Calculated properties

beta-Ga₂O₃, P replacing O (P_O), charge +1, at a 3-fold site of O, Cs symmetry
functional: PBEsol at r2SCAN's lattice
bond length P-O (at the defect): 1.748 Å